At the DD-r2SCAN level, a defect pair of Be at the Ga position and Si at the Ga position in zincblende gallium arsenide (charge-state-specific ground-state geometry) shows an isotropic principal value of the elastic dipole (positive if it expands the crystal) (charge 0) of -7.2 eV.

According to r2SCAN, interstitial He in BN (F-43m) (in the lowest form on its migration path) (remark: not checked against measurements) has an isotropic principal value of the elastic dipole (positive if it expands the crystal) (charge 0) of 9.9 eV.